bare tungsten(110), reaction PC4H11O3* → PC4H10O2* + HO* at a full inhibitor layer of butylphosphonic acid (bound by BuPO3H2 → PC4H10O3* + ½ H2; 5.4 per nm²), simulation cell cross-section 1.48 nm²; transition-state theory on optB88-vdW//r2SCAN+rVV10 (remark: r2SCAN+rVV10 missed its lab check on layers' densities and losses; an unconfirmed saddle; other bonds change too; the products may lie far above their lowest places; with estimated vibrations); log10 kr (reverse reaction, kr in s⁻¹) at 250 °C: 6.8
bare molybdenum(110), reaction C5H13O2Si* + H2O → C5H14O2Si + OH* at a full inhibitor layer of trimethoxy(propyl)silane (bound by Si(nPr)(OMe)3 → SiC5H13O2* + CH2O* + ½ H2; 2.0 per nm²), A = 1.54 nm², P = 10 Pa; transition-state theory on rev-vdW-DF2//r2SCAN+rVV10 (remark: r2SCAN+rVV10 missed its lab check on layers' densities and losses; other bonds change too; the saddle may be that of another motion); log10 kr (reverse reaction, kr in s⁻¹) at 250 °C: 7.5